compound & symmetry & functional & result & experiment \\
\hline
orthorhombic Ca$_3$Zn$_6$Ga$_5$ & Immm & r2SCAN & density 5.54 g/cm^3; energy above the lowest-energy combination of other phases 31 meV/atom; E$_{coh}$ per atom 2.47 eV/atom; density of states at the Fermi level 0.29 per eV per atom & - \\
wurtzite-derived Zn$_2$PN$_3$ & - & r2SCAN & density 5.40 g/cm^3; energy above the lowest-energy combination of other phases -202 meV/atom; E$_{coh}$ per atom 4.00 eV/atom & - \\
hexagonal monocalcium aluminate & P6$_3$ & r2SCAN & density 2.94 g/cm^3; energy above the lowest-energy combination of other phases 20 meV/atom; E$_{coh}$ per atom 6.25 eV/atom & CaAl2O4 (P21/c): density = 2.98 g/cm³ \\
Zr3C2N & I4/mmm & r2SCAN & density 6.77 g/cm^3; energy above the lowest-energy combination of other phases 8 meV/atom; E$_{coh}$ per atom 7.54 eV/atom; density of states at the Fermi level 0.20 per eV per atom & - \\
CsCoTi2O6 & P-31m & r2SCAN+rVV10 & density 4.12 g/cm^3; energy above the lowest-energy combination of other phases 58 meV/atom; E$_{coh}$ per atom 5.92 eV/atom & - \\
monoclinic ordered Hf$_{0.5}$Ti$_{0.5}$O$_2$ & P2/c & r2SCAN & density 7.67 g/cm^3; E$_{coh}$ per atom 7.28 eV/atom & Hf0.5Ti0.5O2 (Pbcn): density = 7.21 g/cm³ \\
Chevrel-phase NaMo$_6$Se$_8$ & - & PBEsol & density 6.73 g/cm^3; density of states at the Fermi level 0.62 per eV per atom & - \\
triclinic LiHg(BF$_4$)F$_2$ & P1 & r2SCAN & density 4.40 g/cm^3; E$_{coh}$ per atom 4.10 eV/atom & - \\
rhombohedral LuGaF$_6$ & R$\bar{3}$ & r2SCAN & density 5.14 g/cm^3; energy above the lowest-energy combination of other phases 27 meV/atom; E$_{coh}$ per atom 5.18 eV/atom & - \\
tetragonal NdRe$_6$Si$_2$ & I4/mmm & r2SCAN & density 14.87 g/cm^3; energy above the lowest-energy combination of other phases 44 meV/atom; density of states at the Fermi level 0.47 per eV per atom & - \\
BaIn2Sb2 & P-6m2 & r2SCAN+rVV10 & density 5.74 g/cm^3; E$_{coh}$ per atom 3.26 eV/atom; density of states at the Fermi level 0.006 per eV per atom & - \\
trigonal Li$_2$Pd$_3$Ag & P$\bar{3}$m1 & r2SCAN & density 8.41 g/cm^3; energy above the lowest-energy combination of other phases 28 meV/atom; E$_{coh}$ per atom 3.35 eV/atom; density of states at the Fermi level 0.38 per eV per atom & - \\
K2SiTe3 & P-1 & r2SCAN & density 3.50 g/cm^3; energy above the lowest-energy combination of other phases 8 meV/atom; E$_{coh}$ per atom 2.99 eV/atom & - \\
orthorhombic KPtGe & Pnma & r2SCAN & density 8.05 g/cm^3; energy above the lowest-energy combination of other phases 185 meV/atom; E$_{coh}$ per atom 3.78 eV/atom; density of states at the Fermi level 0.59 per eV per atom & - \\
Li3AuSe2 & R-3c & r2SCAN+rVV10 & density 5.41 g/cm^3; energy above the lowest-energy combination of other phases 50 meV/atom; E$_{coh}$ per atom 3.38 eV/atom & - \\
rhombohedral HgUO$_4$ & R$\bar{3}$m & r2SCAN+rVV10 & density 10.77 g/cm^3; energy above the lowest-energy combination of other phases 12 meV/atom; E$_{coh}$ per atom 5.32 eV/atom & - \\